DFT results

Within r2SCAN+rVV10, the etch step (*O)3SiF + HF(g) + HF(g) → (*O)2SiF2 + *OH + HF(g) (HF breaking the Si-O back bond, with a second HF as the proton's relay) on amorphous SiO2 surface bearing 1.4 free OH groups per square nanometer (at the Si that starts bonded to F at 1.58, O at 1.63, O at 1.63 and O at 1.65 Å, whose 1.65 Å bond breaks, 1.45 nm² cell) (remark: one patch of a glass that a learned potential made; one site of one small amorphous model; other bonds change too; the surface is metastable, as it has a lower form) is found to have a Si-F distance at the transition state (a bond that the reaction forms) of 1.95 Å, a F-H distance at the transition state (a bond that the reaction forms) of 1.17 Å, a O-H distance at the transition state (a bond that the reaction forms) of 1.18 Å, a F-H distance at the transition state (a bond that the reaction breaks, shorter of two) of 1.12 Å, a F-H distance at the transition state (a bond that the reaction breaks, longer of two) of 1.17 Å and a silicon–oxygen separation in the transition state for the bond that breaks of 1.86 Å. The etch step (*Si)(*SiH)2SiF + HF(g) + HF(g) → (*Si)(*SiH)SiF2 + *SiH2 + HF(g) (HF breaking the Si-Si chain bond, with a second HF as the proton's relay) on slab of Si(110) whose top-layer atoms are each capped with one H (1.25 nm² cell) was studied in r2SCAN+rVV10, where its Si-F distance at the transition state (a bond that the reaction forms) equals 1.98 Å, its F-H distance at the transition state (a bond that the reaction forms) equals 1.11 Å, its Si-H distance at the transition state (a bond that the reaction forms) equals 1.73 Å, its F-H distance at the transition state (a bond that the reaction breaks, shorter of two) equals 1.18 Å, its F-H distance at the transition state (a bond that the reaction breaks, longer of two) equals 1.35 Å and its TS bond distance of the Si–Si bond cleaved in the reaction equals 2.56 Å.